| crystal | symmetry | system | theory | remark | net p-electron spin within the atom's projector augmented-wave sphere [electrons] |
|---|---|---|---|---|---|
| disilicon dinitride oxide | Cmc21, orthorhombic | V_O–V_O complex, charge -1, spin 1/2, about Cs symmetry, nucleus: N with 3 Si at 1.72 to 1.80 Å, 4.36 Å from the atom with the most spin, mean of 2 alike | HSE06 | - | 0.011 |
| α-aluminum(III) oxide | - | point defect Cr_Al, charge 0, spin 3/2, about C3 symmetry, nucleus: O with 3 Al at 1.84 to 1.96 Å and 1 Cr at 1.94 Å, 1.94 Å from the atom with the most spin, mean of 3 alike | HSE06 | - | 0.006 |
| m-hafnium(IV) oxide | - | point defect Ru_i, charge +2, spin 1, about Ci symmetry, nucleus: O with 1 Ru at 2.00 Å and 3 Hf at 2.18 to 2.21 Å, 2.0 Å from the atom with the most spin, mean of 2 alike | HSE06 | the ground state is unsure | 0.036 |
| β-Si3N4 | P63/m | Ge on N's site, charge +2, spin 1/2, on the N site with 3 Si at a mean 1.73 Å, about C1 symmetry, nucleus: N with 3 Si at 1.68 to 1.75 Å, 3.02 Å from the atom with the most spin | HSE06 | this charge is never the stable one | 0.067 |
| alpha-quartz silicon(IV) oxide | - | point defect B_Si, charge 0, spin 1/2, about C1 symmetry, nucleus: O with 2 Si at 1.60 to 1.62 Å, 2.59 Å from the atom with the most spin | HSE06 | - | 0.040 |
| wurtzite ZnO | P63mc | Mg on Zn's site next to a vacancy of Zn, charge -1, spin 1/2, about Cs symmetry, nucleus: O with 3 Zn at 2.00 to 2.01 Å, with the most spin | HSE06 | - | 0.679 |
| hafnium(IV) silicate | I41/amd, tetragonal | point defect V_Si, charge -3, spin 1/2, about Cs symmetry, nucleus: O with 2 Hf at 2.05 to 2.13 Å and 1 O at 2.22 Å, with the most spin | HSE06 | this charge is never the stable one | 0.707 |
| monoclinic ZrO2 | P21/c | interstitial H next to interstitial O, charge 0, spin 1/2, about C1 symmetry, nucleus: O with 1 O at 2.04 Å, 3 Zr at 2.20 to 2.22 Å and 1 H at 2.31 Å, with the most spin | HSE06 | this charge is never the stable one | 0.594 |
| indium gallium zinc oxide | P2/m, monoclinic | Li_Zn–V_O complex, Ga and Zn ordered in rows, charge 0, spin 1/2, on the O site with 3 In and 1 Zn at a mean 2.12 Å, about Cs symmetry, nucleus: O with 1 Ga at 1.98 Å and 3 In at 2.19 to 2.23 Å, 2.19 Å from the atom with the most spin, mean of 2 alike | HSE06 | this charge is never the stable one | 0.045 |
| elemental silicon | - | N_i–O_i complex, charge 0, spin 1/2, about Cs symmetry, nucleus: O with 2 Si at 1.64 to 1.66 Å, part of the defect, 2.87 Å from the atom with the most spin | HSE06 | this charge is never the stable one | 0.001 |
| gallium mononitride | - | V_N–H_i complex, charge +1, spin 1/2, about Cs symmetry, nucleus: N with 4 Ga at 1.90 to 1.96 Å, 3.89 Å from the atom with the most spin, mean of 2 alike | HSE06 | this charge is never the stable one | 0.004 |
| hafnium zirconate | Pc, monoclinic | point defect La_Zr, polar orthorhombic phase, Hf and Zr in alternate (001) planes, charge +1, spin 1, about C1 symmetry, nucleus: O with 2 Zr at 2.15 to 2.22 Å, 1 Hf at 2.23 Å and 1 O at 2.31 Å, with the most spin | HSE06 | a lower, rearranged state exists; the defect's images may have set the spin's place | 0.505 |